First-principles data

| Compound | Space group | Method | Remark | Total magnetic moment per atom [μ_B/atom] |
|---|---|---|---|---|
| ordered ScTe0.5S0.5 | R3m | DFT-r2SCAN | - | 0.00 |
| nickel metaphosphate (NiP2O6) | C2/c | r2SCAN+U | - | 0.00 |
| γ-nickel orthosilicate | - | DFT-HSE06 | - | 0.00 |
| Sr2Ga3 | Cmcm | DFT-r2SCAN | - | 0.00 |
| Ti5Ga3 | P63/mcm | DFT-r2SCAN | - | 0.22 |
| Ti2CdC | P63/mmc | DFT-r2SCAN | - | 0.00 |
| CsNdCdTe3 | Cmcm | r2SCAN+rVV10 | 4f moments left out | 0.00 |
| δ-yttrium dihydride | - | DFT-r2SCAN | - | 0.00 |
| CaAg2Ge2 | I4/mmm | DFT-r2SCAN | - | 0.00 |
| BaSiSe3 | C2/m | r2SCAN+rVV10 | - | 0.00 |
| ZrNbH4 | P4/mmm | DFT-r2SCAN | - | 0.00 |
| Co3Al2Sn2 | Immm | DFT-r2SCAN | - | 0.22 |